Calculated properties

InAlSe$_{3}$ in Cmc2$_{1}$
functional: rev-vdW-DF2
CBM effective mass: 0.14 m0

Ag2ZnGa2S5 in Cm, -0.5% biaxial strain in the (001) plane
functional: DFT (r2SCAN)
CBM effective mass: 0.18 m0

C$_{5}$N$_{4}$ in R3c, sheared by +4.5% between the [1$\bar{1}$00] and [11$\bar{2}$0] axes
functional: mBJ
remark: doubtful
CBM effective mass: 4.26 m0

Cs$_{2}$SrTe$_{2}$O$_{8}$ in R$\bar{3}$m
functional: MS0
CBM effective mass: 0.52 m0

Ca$_{3}$P$_{2}$O$_{8}$ in Cmce
functional: DFT (PBEsol)
CBM effective mass: 0.79 m0

BaSr2MgP2O in I4mm
functional: hybrid DFT (HSE06)
remark: doubtful
CBM effective mass: 0.35 m0

GeAt$_{2}$ in P6$_{3}$mc
functional: GAM
CBM effective mass: 0.18 m0

Sn$_{3}$O$_{4}$ in P2$_{1}$/c, -0.75% [001] uniaxial strain
functional: r²SCAN+rVV10
CBM effective mass: 0.52 m0